[HSE06 hybrid DFT] C (carbon) in No. 227, N_C–Mg_C, charge state +1, S = 1, approximately C_3v symmetry (remark: such values missed their lab check; not corrected for spin contamination): spin-spin contribution to the zero-field splitting D = 2272 MHz, unsigned ZFS E value (electron spin dipolar term only) = 0.00 MHz
[PBEsol on HSE06 geometries] monoclinic ZrO2 in P21/c, C on O's site next to Mg on Zr's site, charge 0, spin 1, on the O site with 3 Zr at a mean 2.09 Å, about C1 symmetry (remark: such values missed their lab check; not corrected for spin contamination; values under 150 MHz may be the supercell's): spin-spin contribution to the zero-field splitting D = 12701 MHz, unsigned ZFS E value (electron spin dipolar term only) = 113 MHz
[r2SCAN on HSE06 geometries] AlN (aluminium nitride), Na_Al, charge state +2, S = 1, approximately C_3v symmetry (remark: such values missed their lab check; the ground state is unsure; may be spin-contaminated; not corrected for spin contamination): spin-spin contribution to the zero-field splitting D = 4509 MHz, unsigned ZFS E value (electron spin dipolar term only) = 0.00 MHz
[PBEsol on HSE06 geometries] 4H-carborundum in No. 186, Ge_Si–B_C, 4H, +1 charge state, spin-1, hk configuration (Si on h, C on k), approximate C1 symmetry (remark: such values missed their lab check; the ground state is unsure; not corrected for spin contamination; values under 150 MHz may be the supercell's): spin-spin contribution to the zero-field splitting D = 1730 MHz, unsigned ZFS E value (electron spin dipolar term only) = 31 MHz
[HSE06 hybrid DFT] InGaZnO4 in P2/m, N on O's site next to N on O's site, Ga and Zn ordered in rows, charge +2, spin 1, on the O site with 2 Ga and 2 Zn at a mean 1.99 Å and the O site with 3 In and 1 Zn at a mean 2.12 Å, about C1 symmetry (remark: such values missed their lab check; the ground state is unsure; not corrected for spin contamination): spin-spin contribution to the zero-field splitting D = 20827 MHz, unsigned ZFS E value (electron spin dipolar term only) = 303 MHz